Calculated properties

1. isolated In adatom on H-terminated 4H-SiC(0001) (one H per topmost Si): r²SCAN+rVV10 (remark: may depend on the cell and k-mesh) distance to the nearest H atom (at its lowest site) 2.51 Å, height above the clean surface's outermost atom (at its lowest site) 1.99 Å, Bader charge (at its lowest site) 0.22 e, magnitude of its Hirshfeld spin moment (at its lowest site) 0.63 μB
2. one Pd atom adsorbed on θ-TaN(0001) with NH occupying every site of the next N layer: rev-vdW-DF2 (remark: an idealized termination) distance to the nearest H atom (at its lowest site) 2.15 Å, height above the clean surface's outermost atom (at its lowest site) 0.71 Å, Bader charge (at its lowest site) 0.05 e, magnitude of its Hirshfeld spin moment (at its lowest site) 0.00 μB